Relaxed structures from a DFT study of these cases:
- Sn in place of one Si atom in the top plane of the Mo/Si-terminated tetragonal MoSi2(110) surface
- Sn in place of one Si atom 2.3 Å below the Mo/Si-terminated tetragonal MoSi2(110) surface
- Sn in place of one Si atom 4.5 Å below the Mo/Si-terminated tetragonal MoSi2(110) surface

They can include metastable forms, forms that only their symmetry keeps from distorting, and reference structures, such as a clean host or a free molecule. Many lattices were held, and may come from another functional. Learned potentials proposed many of the starting structures, and made any amorphous part.

A slab (18 Mo, 35 Si and 1 Sn atoms), relaxed in rev-vdW-DF2 with the first 18 atoms held:
54
Lattice="7.8727 0 0 -3.9298 6.8142 0 0 0 24.9" pbc="T T F"
Si -0.647 1.121 5.5
Mo 1.969 1.136 5.5
Si 4.585 1.15 5.5
Mo -1.965 3.407 5.5
Si 0.651 3.421 5.5
Si 3.292 3.393 5.5
Si -3.283 5.693 5.5
Si -0.642 5.664 5.5
Mo 1.974 5.678 5.5
Mo 0 0 7.773
Si 2.616 0.014 7.773
Si -1.318 2.286 7.773
Si 1.322 2.257 7.773
Mo 3.938 2.271 7.773
Si -2.612 4.529 7.773
Mo 0.004 4.543 7.773
Si 2.62 4.557 7.773
Si 1.327 6.8 7.773
Mo 1.968 1.136 10.031
Mo -1.965 3.407 10.032
Si -3.281 5.688 10.049
Mo 1.974 5.68 10.031
Si -0.649 1.126 10.058
Si 4.587 1.147 10.051
Si 0.653 3.419 10.051
Si 3.288 3.398 10.054
Si -0.645 5.669 10.054
Si 2.62 0.004 12.332
Si -1.319 2.286 12.34
Si 1.319 2.263 12.316
Mo 3.933 2.271 12.297
Si -2.616 4.537 12.321
Mo 0.007 4.547 12.297
Si 2.627 4.548 12.331
Mo -3.927 6.808 12.303
Si 1.323 6.806 12.316
Mo 1.971 1.139 14.544
Mo -1.952 3.385 14.533
Mo 1.969 5.679 14.544
Si -0.648 1.123 14.579
Si 4.583 1.143 14.605
Si 0.658 3.42 14.605
Si 3.321 3.397 14.637
Si -0.661 5.641 14.637
Si -3.274 5.678 14.681
Si 2.57 0.006 16.821
Mo -0.038 0.065 16.782
Mo 3.889 2.218 16.787
Si -1.34 2.322 16.795
Si 1.324 2.267 16.822
Mo 0.075 4.558 16.787
Si 2.65 4.592 16.821
Si 1.317 6.803 16.822
Sn -2.622 4.546 18.076

A slab (18 Mo, 35 Si and 1 Sn atoms), relaxed in rev-vdW-DF2 with the first 18 atoms held:
54
Lattice="7.8727 0 0 -3.9298 6.8142 0 0 0 24.9" pbc="T T F"
Si -0.647 1.121 5.5
Mo 1.969 1.136 5.5
Si 4.585 1.15 5.5
Mo -1.965 3.407 5.5
Si 0.651 3.421 5.5
Si 3.292 3.393 5.5
Si -3.283 5.693 5.5
Si -0.642 5.664 5.5
Mo 1.974 5.678 5.5
Mo 0 0 7.773
Si 2.616 0.014 7.773
Si -1.318 2.286 7.773
Si 1.322 2.257 7.773
Mo 3.938 2.271 7.773
Si -2.612 4.529 7.773
Mo 0.004 4.543 7.773
Si 2.62 4.557 7.773
Si 1.327 6.8 7.773
Mo 1.968 1.138 10.029
Si 0.656 3.413 10.048
Mo 5.905 3.405 10.037
Si -0.642 5.664 10.042
Mo 1.977 5.68 10.037
Si 4.591 1.148 10.053
Si 7.223 1.124 10.053
Si 3.292 3.397 10.053
Si 4.589 5.687 10.053
Si 2.601 0.041 12.264
Si 1.314 2.272 12.336
Mo 3.939 2.27 12.315
Si 6.56 2.275 12.327
Si -2.609 4.533 12.336
Mo 0.016 4.523 12.268
Si 2.627 4.548 12.327
Mo -3.929 6.813 12.315
Si 1.322 6.8 12.336
Si -0.643 1.124 14.639
Mo 1.93 1.203 14.596
Si 4.624 1.21 14.637
Si 3.288 3.391 14.639
Mo 5.889 3.357 14.588
Mo 2.026 5.67 14.588
Si 4.519 5.689 14.637
Si 0.664 3.399 14.669
Sn -0.669 5.71 14.671
Mo 3.946 2.276 16.81
Mo 3.936 6.81 16.81
Si 1.329 2.247 16.925
Si 6.529 2.264 16.913
Si -2.579 4.499 16.913
Mo 0.044 4.474 16.923
Si 2.652 4.568 16.913
Si 1.336 6.757 16.913
Si 2.562 0.108 17.086

A slab (18 Mo, 35 Si and 1 Sn atoms), relaxed in rev-vdW-DF2 with the first 18 atoms held:
54
Lattice="7.8727 0 0 -3.9298 6.8142 0 0 0 24.9" pbc="T T F"
Si -0.647 1.121 5.5
Mo 1.969 1.136 5.5
Si 4.585 1.15 5.5
Mo -1.965 3.407 5.5
Si 0.651 3.421 5.5
Si 3.292 3.393 5.5
Si -3.283 5.693 5.5
Si -0.642 5.664 5.5
Mo 1.974 5.678 5.5
Mo 0 0 7.773
Si 2.616 0.014 7.773
Si -1.318 2.286 7.773
Si 1.322 2.257 7.773
Mo 3.938 2.271 7.773
Si -2.612 4.529 7.773
Mo 0.004 4.543 7.773
Si 2.62 4.557 7.773
Si 1.327 6.8 7.773
Mo 1.968 1.135 10.047
Si 4.567 1.181 9.991
Mo -1.963 3.408 10.047
Mo 1.988 5.654 9.996
Si 7.225 1.12 10.064
Si 0.653 3.412 10.057
Si 3.284 3.406 10.062
Si -3.275 5.686 10.057
Si -0.64 5.665 10.064
Mo 3.899 2.34 12.341
Mo -0.02 4.495 12.343
Mo -3.875 6.812 12.343
Si 2.548 0.002 12.354
Sn 5.231 0.031 12.362
Si -1.273 2.339 12.354
Si 1.323 2.27 12.356
Si 2.64 4.524 12.367
Si 5.25 4.534 12.356
Mo 1.972 1.133 14.618
Mo 5.909 3.403 14.618
Si -0.642 1.112 14.668
Si 0.65 3.414 14.672
Si 3.293 3.391 14.68
Mo 1.992 5.647 14.69
Si -3.276 5.69 14.672
Si -0.637 5.655 14.668
Si 4.571 1.176 14.754
Mo 0.011 0.003 16.833
Mo -0.003 4.534 16.833
Si 2.607 0.028 16.925
Si 1.33 2.238 16.925
Si -1.326 2.301 16.925
Mo 3.936 2.276 16.859
Si -2.599 4.513 16.925
Si 2.614 4.569 16.957
Si 1.343 6.772 16.974
